We ran DFT-r2SCAN on Ag interstitial migration in HfO2 (Pca2_1, #29) (path: the lowest for long-range travel along one line, charge +1) (remark: a rival form or path lies close; it may have changed its form; not checked against measurements) and found that its hopping barrier for (001) biaxial strain of -2% is 1.556 eV. We ran DFT-r2SCAN on Sn interstitial migration in monoclinic ZrO2 (P2_1/c, #14) (path: the lowest for long-range travel along one line, charge +4) (remark: it may have changed its form; not checked against measurements) and found that its hopping barrier for (001) biaxial strain of -2% is 2.417 eV and its hopping barrier for (001) biaxial strain of +2% is 2.197 eV. We ran DFT-r2SCAN on Ca interstitial migration in β-Ga2O3 (path: the lowest for long-range travel along one line, charge +2) (remark: a rival form or path lies close; it may have changed its form; not checked against measurements) and found that its hopping barrier for (001) biaxial strain of -2% is 1.245 eV.